Computed values

Within Boltzmann equation in r²SCAN+rVV10, CdBeGe₂P₄ in I4̄, #82 is found to have a wave-like tunneling fraction of the lattice thermal conductivity at 300 K from the Boltzmann transport equation with r2SCAN of 0.27 %, a ratio of maximum to minimum directional lattice thermal conductivity at 300 K from the Boltzmann transport equation with the r2SCAN functional of 1.22, a minimum principal component of κph(300 K) from the BTE at the r²SCAN level of 17.73 W m⁻¹ K⁻¹, a ⟨Γ/ω⟩ (phonon BTE, r2SCAN, 300 K) of 0.47 % and a mean phonon thermal conductivity κph at 300 K calculated using r2SCAN with van der Waals corrections of 20.36 W m⁻¹ K⁻¹.
Within DFT (r2SCAN), a (001)-oriented surface of MoSc in P4/nmm, #129 is found to have an E_vac − EF of 2.9 eV.
perovskite TiYO₃ in Pnma, #62 was studied in Boltzmann equation in r²SCAN+U, where its off-diagonal share of the phonon thermal conductivity at 300 K in an r2SCAN+U BTE calculation equals 9.00 % and its average frequency-normalised phonon broadening at 300 K at the r2SCAN+U level equals 2.0 %.
Within DFT (r2SCAN), HgNa₂F₆ in P2₁/c, #14 (NM calculation) is found to have a formation energy from the elements of -1.9 eV/atom.
Fe₂V₄Zr₃ in P1̄, #2 was studied in DFT (r2SCAN), where its calculated VBM–CBM gap equals 0.0 eV.
Within r²SCAN+rVV10, ThGeS in I4/mmm, #139 is found to have a CIELAB a* − b* of -0.8.
SnDyO₃Cl in C2/m, #12 was studied in the Bethe-Salpeter equation for an X-ray absorption spectrum (on r²SCAN's bands) (remark: at one of O's 3 sites), where its Bethe–Salpeter O 1s photoabsorption cross section at the lowest-energy peak equals 2.17 Mb.
MgCdSe2 in P-4m2 was studied in ensemble Monte Carlo (on r²SCAN's valleys corrected by HSE06), where its drop in electron drift velocity from its peak to its value at twice the peak field equals 30 %, its maximum of the electron velocity–field curve equals 1.76 10⁷ cm/s, its applied field needed to bring electrons to 90% of their highest drift velocity equals 41 kV/cm, its μe along the field (Monte Carlo) equals 460 cm² V⁻¹ s⁻¹, its electron peak-velocity field equals 52 kV/cm and its mean electron energy ⟨E⟩ (F = 100 kV/cm) equals 1.037 eV.
Within r²SCAN+rVV10, La₂CaSe₄ in I4̄2d, #122 is found to have a κL along a at 300 K (BTE, r2SCAN) of 1.49 W m⁻¹ K⁻¹, a b-axis lattice thermal conductivity at 300 K from the Boltzmann transport equation with r2SCAN of 1.49 W m⁻¹ K⁻¹, a r2SCAN BTE lattice thermal conductivity along c at 300 K of 1.54 W m⁻¹ K⁻¹, a MFP below which phonons contribute 50% of κ_lat at 300 K (r²SCAN, BTE) of 12.7 nm, an isotopically pure average lattice thermal conductivity at 300 K (r2SCAN, BTE) of 1.52 W m⁻¹ K⁻¹ and a 4-phonon to total scattering rate ratio for heat-carrying modes (phonon BTE, r2SCAN, 300 K) of 9.0 %.
Within Boltzmann equation in r²SCAN, Ga₄CdAs₄S in R3m, #160 is found to have a wave-like tunneling fraction of the lattice thermal conductivity at 300 K from the Boltzmann transport equation with r2SCAN of 0.70 %, a ratio of maximum to minimum directional lattice thermal conductivity at 300 K from the Boltzmann transport equation with the r2SCAN functional of 2.05, a minimum principal component of κph(300 K) from the BTE at the r²SCAN level of 9.46 W m⁻¹ K⁻¹, a ⟨Γ/ω⟩ (phonon BTE, r2SCAN, 300 K) of 0.68 % and an orientationally averaged κ_lat at 300 K from r2SCAN of 16.06 W m⁻¹ K⁻¹.
Within DFT (r2SCAN), MoTaCa₂O₆ in P2₁/c, #14 is found to have a largest atom-resolved magnetic moment of 1.57 μ_B, a saturation magnetization of 0.00 T and an E(lowest non-FM order) − E(FM) of -41 meV per magnetic atom.
Cu₂SiTe₃ in Cmc2₁, #36 was studied in r²SCAN+rVV10, where its atomic volume equals 26 Å³/atom.